First-principles data

1. amorphous-phase In₂O₃, In atom (bonded to 5 O; 3.71 Å from the defect) at an O vacancy (charge +2; the missing O was bonded to 3 In; nearest metals In at 2.5 Å, In at 2.7 Å, In at 2.8 Å, In at 2.9 Å and In at 3.6 Å): DFT (r2SCAN) (remark: not checked against measurements; a learned potential made the glass; without the cell's charged background, about 0.2 eV higher per unit of positive charge; with the core hole its sign may differ) In 1s binding energy shift in the initial-state approximation, relative to the In mean in the pristine film 0.05 eV, initial-state In 1s core-level binding energy shift relative to the same atom in the defect-free structure 0.00 eV
2. gaseous V(NMe2)2, name: bis(dimethylamido)vanadium: B2GP-PLYP-D3(BJ)//ωB97X-D3(BJ) (remark: not checked against measurements; a ground state's spin is unsure) electron affinity (adiabatic) 0.28 eV, negative-ion vertical detachment energy 0.77 eV
3. α-W, Cd_W: RPBE (remark: the same calculation in PBEsol missed its lab check) isotropic elastic dipole (positive for lattice expansion) 5.6 eV
4. N_O in amorphous In-Ga-Zn-O (In:Ga:Zn = 3:2:1), at an O site originally bonded to Ga at 1.85 Å, Ga at 1.97 Å, In at 2.25 Å, In at 2.63 Å, Fermi level at the conduction band minimum, against ½N2 and ½O2: HISS (remark: a learned potential made the glass; not checked against measurements, and a related check on crystals missed; one site in one model) formation energy of the defect in the +1 charge state 6.46 eV
5. α-cristobalite SiO₂(101) surface with 4.9 NH₂ groups per nm², aniline adsorbed, 1.63 nm² cell, gas at 10 Pa: transition-state theory on HSE06-D3(BJ)//r2SCAN+rVV10 (remark: not checked against measurements; the slab has a lower form; the surface is metastable, as it has a lower form) common logarithm of the fraction of sites occupied by the intact molecule at equilibrium at 250 °C, disregarding reactions -6.2
6. SiFI2 adsorbed on Si-terminated CoSi2(111): optB88-vdW//rev-vdW-DF2 (remark: the same calculation in rev-vdW-DF2 missed its lab check) formation energy referenced to gas-phase HF, SiH₄, HI and H₂ -3.86 eV
7. Zn_i in amorphous ZrO₂, charge +2, mean over cells: DD-PBE0 on r2SCAN geometries (remark: not checked against measurements; a learned potential made the glass) barrier to diffuse 10 Å from its lowest-energy site 2.96 eV
8. aqueous cleavage of the B-O bond of B(OH)2-OSi(OH)3 (a cluster model of borosilicate glass) by NH2OH (by its O), 3 further explicit waters, etchant at 1 mol/L, an alternative to the lowest path found, associative path: ωB97M-V/SMD//B3LYP-D4 (remark: this method missed its lab check) ΔG‡ at 25 °C (maximum rise in G from the reactants or any prior minimum) 59.2 kJ/mol
9. Al(CH₃)₃Cl(ads) on RuAl(100) with Al termination: rev-vdW-DF2 (remark: an adsorbate has partly split) sum of net atomic Bader charges over the adsorbate -1.14 e, adsorption-induced work function shift Δφ for a surface area of 1.07 nm² per adsorbate 0.29 eV, maximum harmonic vibrational wavenumber of the adsorbate 3002 cm⁻¹
10. Mo(321): cyclo[C(CHCH)CCCHCHCH]* → cyclo[C(CHC)CCCHCHCH]* + H*: harmonic transition-state theory on r2SCAN+rVV10//rev-vdW-DF2 (remark: the same calculation in rev-vdW-DF2 missed its lab check on barriers) log10 of the rate constant of the forward reaction in s⁻¹ at 200 °C 9.3, log10 of the rate constant of the forward reaction in s⁻¹ at 300 °C 10.0, log10 of the rate constant of the forward reaction in s⁻¹ at 400 °C 10.6, log10 k_b (s⁻¹ per site, unit coverages) at 300 °C 4.2
11. the reaction cyclo[CH2CH2CH2CH2CH2CH2]* → cyclo[CH2CH2CH2CH2CH2CH]* + H* on Rh(111): optB88-vdW//rev-vdW-DF2 (remark: the same calculation in rev-vdW-DF2 missed its lab check) activation energy (E_a) relative to the adsorbed reactant state 0.74 eV, transition-state energy relative to the gas-phase reactant -0.09 eV
12. amorphous Ta₂O₅ surface bearing 4.7 OH groups per nm², reaction O-H* + Ru(EtCp)2 → O-Ru(EtCp)* + EtCpH (Ru(EtCp)2 = bis(ethylcyclopentadienyl)ruthenium) at a full inhibitor layer of trimethoxy(propyl)silane (bound by Si(nPr)(OMe)3 + H* → SiC5H13O2* + CH4O; 1.6 per nm²), less one molecule per cell,, 1.27 nm² cell, gas at 10 Pa: transition-state theory on HSE06-D3(BJ)//r2SCAN+rVV10 (remark: not checked against measurements; one patch of a glass that a learned potential made; the slab has a lower form; with estimated vibrations) Arrhenius-form activation energy for release of the gaseous product from the surface at 250 °C 1.75 eV, log10(k_des/s⁻¹) of the gaseous product at 250 °C 2.8
13. reaction 2 Rh(CH2CHCH2)3(g) + 9 AlH3(N(CH3)3)(g) → Rh2Al9(s) + 9 N(CH3)3(g) + 9 C2H4(g) + 21/2 H2(g): optB88-vdW//rev-vdW-DF2 (remark: this method missed its lab check, putting depositions too far uphill) ΔE_elec of reaction -3.61 eV, Gibbs free energy of reaction at 200 °C and 1 bar partial pressure of each gas -15.15 eV, Gibbs free energy of reaction at 300 °C and 1 bar partial pressure of each gas -17.46 eV, Gibbs free energy of reaction at 400 °C and 1 bar partial pressure of each gas -19.76 eV
14. rocksalt ScSe (Fm3̄m), r2SCAN structure: r2SCAN + spin-orbit coupling + Boltzmann transport with a constant relaxation time (remark: the same calculation in r2SCAN missed its lab check on Hall coefficients for a constant mean free path; the lattice has imaginary phonons at 295 K in one or more functionals) ordinary low-field Hall coefficient R_H at 295 K (negative for electrons) -2.00 ×10⁻¹⁰ m³/C
15. wurtzite-type Al₀.₈₃Sc₀.₁₇N with lanthanum substituted on 2.08% of the cation sites, stress-free, one quasi-random Al39Sc8LaN48 cell, uniform polarization reversal through the layered hexagonal structure: HSE06 on r2SCAN+rVV10 geometries (remark: not checked against measurements) barrier height for polarization switching 168.0 meV per formula unit
16. NH₃(ads) on clean Cu(110), coverage 0.93 per nm², intact: rev-vdW-DF2 shortest adsorbate–surface N–Cu distance 2.05 angstrom
17. dissociative electron capture by gaseous NbO₂Br to give NbOBr + O⁻: B2GP-PLYP-D3(BJ)//ωB97X-D3(BJ) (remark: not checked against measurements) 0 K thermochemical threshold energy 5.54 eV
18. NiF₂(110) surface, reaction Ni* + F* + Hhfac(g) → Ni(hfac)* + HF(g) at a top Ni atom (originally bonded to 5 F), 1.20 nm² cell: ωB97M-V//r2SCAN+rVV10 (remark: not checked against measurements) energy change on ligand uptake -0.91 eV
19. Si–O bond cleavage in Si(OH)₃-OSi(OH)₃ (a cluster model of SiO₂) by HF in aqueous solution, 3 further explicit waters, etchant at 1 mol/L, associative path: ωB97M-V/SMD//B3LYP-D4 (remark: this method missed its lab check) electronic energy of the entrance-channel complex relative to the separated-reactant asymptote -57.0 kJ/mol, electronic energy of TS1 (Si–F bond formation) relative to the isolated reactants -16.6 kJ/mol, electronic energy change from the separated reactants to the first intermediate (adduct) -46.9 kJ/mol, E_el(TS2, H transfer) − E_el(separated reactants) -35.1 kJ/mol, electronic energy change on forming the second intermediate (an adduct) from the isolated reactants -39.8 kJ/mol, electronic energy of the third saddle point (Si-O breaking) relative to the separated-reactant limit -35.1 kJ/mol
20. Ge–Si bond cleavage in Ge(SiH₃)F₂-SiH₃ (a cluster model of SiGe) by HF in aqueous solution, 3 further explicit waters, etchant at 1 mol/L, direct path with no adduct: ωB97M-V/SMD//B3LYP-D4 (remark: this method missed its lab check; ωB97M-V's barriers for Ge and SiGe are far above those from measured etch rates) ΔG‡ at 25 °C (maximum rise in G from the reactants or any prior minimum) 161.0 kJ/mol, common logarithm of the transition-state theory (TST) rate per bond per second in 1 molar etchant at 25 °C -15.4, dilute-limit log k at 25 °C (k = second-order Eyring rate constant per bond in M⁻¹ s⁻¹) -15.4
21. clean Re(0001) slab, etch step HBr(g) → Br (on 3 Re) + H (on 3 Re) (HBr breaking its H-Br bond), 1.05 nm² cell: r2SCAN+rVV10 (remark: not checked against measurements) reaction energy relative to the separated reactants -2.93 eV
22. fourth intermediate in the aqueous cleavage of the Si-N bond of Si(NH2)3-NHSiF3 (a cluster model of silicon nitride) by acid hydrolysis with H3O⁺, 3 further explicit waters, etchant at 1 mol/L, associative path; at this point: adduct: ωB97M-V/SMD//B3LYP-D4 Wiberg bond index (WBI) for the Si-N bond to the departing group 0.61, partial charge on the central Si from IAO population analysis 1.75 e, leaving N atom charge (IAO) -1.21 e
23. amorphous-phase InGaZnO₄, Zn atom (bonded to 4 O; to 5 O without the defect; 2.42 Å from the defect) at an O vacancy (charge 0; the missing O was bonded to 2 In, 1 Ga and 1 Zn; nearest metals In at 2.0 Å, In at 2.1 Å, Ga at 2.4 Å, Zn at 2.4 Å and In at 3.2 Å): DFT (r2SCAN) (remark: such values missed their lab check; a learned potential made the glass) C_Q (e²qQ/h) of ⁶⁷Zn -20.3 MHz, electric field gradient asymmetry parameter 0.72
24. loss of one H atom from adsorbed CH₂CHC(CCH)CHC to the Ru(101̄5) surface, leaving CHCHC(CCH)CHC* and H*: RPBE//rev-vdW-DF2 activation energy (E_a) relative to the adsorbed reactant state 0.56 eV